First-principles data

When a free-standing 2D crystal of WMoS4 in Cm, monoclinic (3 layers thick) is calculated with HSE06@PBE (remark: doubtful), the CBM depth below vacuum is 3.73 eV. We ran HSE06@PBE on a neutral Te vacancy defect in Mo2Se3Te in P-3m1, trigonal (calculated in a cell of 36 atoms) and found that its calculated ε(lowest unoccupied) − ε(highest occupied) is 0.699 eV. When the (0 1 0) surface plane of NbLaBa2O6 in C2/m, monoclinic (d_slab = 12.3 Å) is calculated with hybrid DFT (HSE06), the E_vac − E_VBM is 5.89 eV. We ran PBE+D3 on CuPt-ordered Ga2PAs in R3m (remark: doubtful: it includes the strain energy of another functional's geometry) and found that its ΔHf is -0.41 eV/atom. We ran DFT (r2SCAN) on a neutral Si vacancy defect in stishovite (SiO2) in P42/mnm, tetragonal (Si-rich limit, 24-atom supercell) and found that its E_form is 15.04 eV. When a neutral O vacancy (site 5 of 5) in Mg3Zn5O8 in Amm2 (32-atom cell) is calculated with HSE06@PBE, the calculated largest gap near EF is 2.995 eV and the calculated ε(lowest unoccupied) − ε(highest occupied) is 2.995 eV. When an In-on-Mg substitution in PbMg2 in Fm-3m, cubic (sublattice concentration 1/16) is calculated with r2SCAN+SOC, the mean density of states in a window of roughly ±0.4 eV centred on EF is 0.162 states/eV per atom. We ran DFT (LDA) on Ni3Fe in I4/mmm and found that its magnetic moment is 1.08 μ_B/atom. When Ni3Fe (Cu3Au type, Pm-3m) is measured, the saturation moment per atom is 1.2 μB (ordered, approximate). We ran DFT (r2SCAN) on the (0001) surface plane of β-Si3N4 in P63/m, hexagonal (d_slab = 4.4 Å) (remark: doubtful: it includes the strain energy of another functional's geometry) and found that its specific surface energy is 3.20 J/m^2. In experiments on Si3N4 (phase not stated), the mean surface energy is 1.8 J/m² (clean powder surface). When a Pb-on-Na substitution (site 1 of 4) in Na6Cl5Br in P2/m, monoclinic (sublattice concentration 1/12) is calculated with HSE06@PBE, the calculated largest gap near EF is 3.861 eV, the calculated ε(lowest unoccupied) − ε(highest occupied) is 1.376 eV, the net spin magnetization integrated over the cell is 1 μ_B and the largest atomic spin magnetic moment is 0.211 μ_B. When a neutral native N interstitial in GeSiN2O in Cc, monoclinic (calculated in a cell of 30 atoms) is calculated with DFT (r2SCAN), the net spin magnetization integrated over the cell is 1 μ_B and the largest atomic spin magnetic moment is 0.462 μ_B. We ran DFT-PBEsol on InSc5N6 in C2/m, monoclinic and found that its lowest optical phonon frequency at Γ (imaginary shown as negative) is 123.0 1/cm.